First-principles data

Calculations on ZrTi2S3H3Br3 in Cm with HSE06+D3 yield a ρ_calc of 4.433 g/cc, a mean distance to the closest neighbouring atom of 2.216 Å, a cell length a of 5.861 Å, a unit-cell edge length b of 10.15 Å, a c of 6.902 Å and a β (conventional cell) of 106.4 degrees.
With r2SCAN, we obtain for Ni2Ga2Pb in P-3m1 a ρ_calc of 9.550 g/cc, a mean distance to the closest neighbouring atom of 2.412 Å, a cell length a of 4.380 Å, a c of 4.856 Å and an average Pb-site bond length (6 nearest neighbors) of 2.625 Å.
Calculations on Mn2CoGe in F-43m (-1.5% uniaxial strain along [001]) with r2SCAN yield a ρ_calc of 7.616 g/cc, a mean distance to the closest neighbouring atom of 2.576 Å, a shortest Mn–neighbor distance in the first coordination shell of 2.576 Å, a maximum distance from Mn to its first-shell neighbors of 2.576 Å and an average transverse strain of 0.719 %.
Calculations on Mg3ZnSeTe3 in R3m with r2SCAN yield a ρ_calc of 4.082 g/cc, a mean distance to the closest neighbouring atom of 2.661 Å, a cell length a of 4.412 Å and an average Mg-site bond length (4 nearest neighbors) of 2.719 Å.